At the HSE06 level, the (010) surface of KTl2Br3 (space group Immm) (6.5 Å film) shows an electron affinity of 1.9 eV.

According to LDA, the (101) face of tetragonal Rb2ZrCl4Br2 (space group I4/m) (film 11.9 angstroms in thickness) has an electron affinity of 3.7 eV.

At the HSE06 level, the (001) face of tetragonal Cs2VF4 (space group I4/mmm) (film 14.6 angstroms in thickness) (remark: not the ground state) shows an electron affinity of 0.4 eV.

According to PBEsol+U, the (001) surface of SrV2O6 (space group C2/c) (11.2 Å film) has an electron affinity of 3.4 eV.

According to r2SCAN, the (001) surface of LaBiO4 (space group C2/c) (4.1 Å film) has an electron affinity of 4.5 eV.

According to HSE06+D3(BJ), a sheet of PoSbBr (space group P3m1) (1 layer) (remark: doubtful) has an electron affinity of 5.1 eV.

According to HSE06, the (100) face of tetragonal Rb2AsOF5 (space group I4mm) (film 8.9 angstroms in thickness) has an electron affinity of 2.0 eV.

At the HSE06 level, the (100) surface of BaAg2SiSe2Te2 (space group C2) (11.0 Å film) (remark: doubtful: the cells may differ in a second way, such as a distortion that only some of them made, so their differences needn't come from the stated change) shows an electron affinity of 3.5 eV.

At the N12 level, an atomically thin sheet of monoclinic Bi2Sb4Se4Te5 (space group Cm) (1-layer) (remark: doubtful) shows an electron affinity of 4.3 eV.

According to MS1, the (001) face of 3C-SrIrO3 (film 11.0 angstroms in thickness) has an electron affinity of 4.9 eV.

According to r2SCAN, an atomically thin sheet of orthorhombic ScSeCl (space group Pmmn) (3 ML) has an electron affinity of 4.6 eV.

At the HSEsol level, the (010) face of monoclinic Cd2P3I (space group C2/c) (film 9.3 angstroms in thickness) shows an electron affinity of 4.1 eV.

According to HSE06, the (010) face of orthorhombic Sc2S2Te (space group Immm) (film 7.6 angstroms in thickness) has an electron affinity of 3.8 eV.

According to HISS, the (010) surface of Na3SbCo2O6 (space group C2/m) (13.6 Å film) has an electron affinity of 1.5 eV.

At the PBEsol level, the (100) face of perovskite calcium metaplumbate (film 5.9 angstroms in thickness) shows an electron affinity of 4.7 eV.

According to r2SCAN, the (11-20) surface of KCuTe (space group P-6m2) (15.4 Å film) has an electron affinity of 2.4 eV.

At the LDA level, the (11-20) surface of Ga4AlPSb4 (space group R3m) (4.2 Å film) shows an electron affinity of 4.0 eV.

At the HISS+SOC level, the (11-20) surface of CdZn4S2Te3 (space group R3m) (8.3 Å film) shows an electron affinity of 3.4 eV.

At the PBEsol level, the (100) face of tetragonal ordered Ga0.2Al0.8As (space group I-4m2) (film 8.0 angstroms in thickness) shows an electron affinity of 4.3 eV.

At the PBEsol level, the (100) face of tetragonal Cs4RuO4 (space group I4/m) (film 8.5 angstroms in thickness) (remark: not the ground state) shows an electron affinity of 1.2 eV.

According to PBEsol, the (001) face of cubic LaCrF6 (space group Fm-3m) (film 4.2 angstroms in thickness) has an electron affinity of 4.1 eV.

According to r²SCAN+D3(BJ), an atomically thin sheet of monoclinic PoHgSe2 (space group C2/m) (2 ML) has an electron affinity of 4.1 eV.

At the HSE06 level, the (001) face of orthorhombic SnGe2 (space group Imma) (hydrogen-terminated film, 12.0 Å thick) shows an electron affinity of 3.8 eV.

According to PBEsol, the (001) face of tetragonal cadmium diarsenide (space group P4_12_12) (film 5.1 angstroms in thickness) has an electron affinity of 3.6 eV.